Crystal	Symmetry	Method	Bulk modulus [GPa]	experimental value
yttrium ruthenium oxide YRuO₄	Pc	r2SCAN	164	-
LiSi₃P₃	Pmc2₁	r2SCAN	35	-
La-Sn-Bi compound La₅Sn₂Bi₂	Cmce	r2SCAN	48	-
CeRuRh	Imma	r2SCAN	169	-
AgCuMgSiTe₄	I4̄	r2SCAN+rVV10	51	-
Sr4Cu2O7	C2/m	r2SCAN+U	108	-
hafnium tin antimonide Hf₂SnSb₃	P4̄m2	r2SCAN+rVV10	97	-
NiCN2	R-3m	r2SCAN+rVV10	140	-
Mg-Ag-Sn compound Mg₂Ag₅Sn	P4/mmm	r2SCAN	82	-
ordered In₀.₇₅Ga₀.₂₅P	I4̄2m	r2SCAN	73	-
Li4Hf3S8	R-3m	r2SCAN+rVV10	52	-
rubidium barium vanadium sulfide RbBaVS₄	P2₁/m	r2SCAN+rVV10	19	-
SrAu2In2	Pnma	r2SCAN	64	-
ZnSiBiSb	R3m	r2SCAN+rVV10	51	-
Ca-Cu-In compound Ca₁₁Cu₄In₉	Cmmm	r2SCAN+rVV10	43	-
beta-yttrium disilicate	C2/m	r2SCAN	148	Y2Si2O7 (γ, P21/c): bulk modulus = 112 GPa (ceramic)
Fe-Ni compound Fe₇Ni	Im3̄m	r2SCAN	192	-
Ca5Ni2Sb	I4/mcm	r2SCAN	38	-
yttrium indium selenide Y₅InSe₄	I4/m	r2SCAN+rVV10	75	-
Sr4Ta3O10	I4/mmm	r2SCAN+rVV10	176	-
ZnNiW2O8	P2/c	r2SCAN+U	169	-
tantalum nickel boride Ta₄NiB	P4/mcc	r2SCAN	243	-
CdC6H6O6N2·5H2O	C2/c	r2SCAN+rVV10	21	-
calcium hafnium nitride CaHf₂N₃	P3̄m1	r2SCAN	209	-